DFT results

| compound | space group | method | volume per atom [Å3/atom] |
|---|---|---|---|
| HfTa₂Ga₄ | I4/mmm, no. 139 | r²SCAN | 16.8 |
| YAlS₃ | Ama2, no. 40 | r2SCAN+rVV10 | 25.3 |
| Li₂CaH₄ | I4₁/amd, no. 141 | r²SCAN | 10.5 |
| Ca₂PtSi₂ | C2/m, no. 12 | r²SCAN | 20.7 |